Computed values

compound	system	method	remark	result
Ir ad-cluster of 6 atoms on Mo(110)	lowest-energy non-flat-lying structure	r²SCAN+rVV10	-	shortest Ir-Ir distance within the cluster 2.53 Å; shortest distance to a surface Mo atom 2.41 Å; net Bader charge on the cluster -3.33 e; net Hirshfeld spin moment on the cluster 0.0 μB; adhesion energy against the free cluster frozen in this shape (positive if bound) 24.29 eV
a 2-atom Ir cluster on α-cristobalite SiO2(101) with 4.9 NH2 per nm²	lowest heaped or upright form	r²SCAN+rVV10	the surface is metastable, as it has a lower form	shortest Ir-Ir distance within the cluster 2.28 Å; shortest distance to a surface N atom 2.09 Å; net Bader charge on the cluster -0.24 e; net Hirshfeld spin moment on the cluster 1.9 μB; adhesion energy against the free cluster frozen in this shape (positive if bound) 2.49 eV
Ir ad-cluster of 3 atoms on Cu(100)	most stable flat-lying geometry	r²SCAN+rVV10	-	shortest Ir-Ir distance within the cluster 2.41 Å; shortest distance to a surface Cu atom 2.45 Å; net Bader charge on the cluster -1.06 e; net Hirshfeld spin moment on the cluster 2.1 μB; adhesion energy against the free cluster frozen in this shape (positive if bound) 10.70 eV
Ir_3 cluster on 1L-MoS2	lowest-energy non-flat-lying structure	r²SCAN+rVV10	-	shortest Ir-Ir distance within the cluster 2.43 Å; shortest distance to a surface S atom 2.19 Å; net Bader charge on the cluster 0.27 e; net Hirshfeld spin moment on the cluster 2.3 μB; adhesion energy against the free cluster frozen in this shape (positive if bound) 5.01 eV